First-principles data

PtRhMo2 (Cmmm, orthorhombic) (+4.5% shear, axes [100] and [010]) was studied in DFT-LDA, where its theoretical energy gap equals 0.00 eV.
Y2Cr2C3 (C2/m) (+2% biaxial strain in the (001) plane) was studied in MS-B86bl, where its theoretical energy gap equals 0.00 eV.
Within HSE06 hybrid DFT, KFeF6 (R-3) is found to have a theoretical energy gap of 3.56 eV.
Within DFT-LDA, CrMnB8 (P2/m, monoclinic) is found to have a theoretical energy gap of 0.00 eV.
Within HSE06 hybrid DFT, LiLa2FeO6 (R-3) (-1% biaxial strain in the (11-20) plane) (remark: not the ground state) is found to have a theoretical energy gap of 2.59 eV.
Bi2SrO4 (C2/m, monoclinic) was studied in r2SCAN+D3(BJ), where its theoretical energy gap equals 3.04 eV.
Ag3Pt2 (I4/mmm, tetragonal) was studied in HSEsol, where its theoretical energy gap equals 0.00 eV.
LaMnSiN (P4/nmm) was studied in PBEsol+DMFT, where its theoretical energy gap equals 0.00 eV.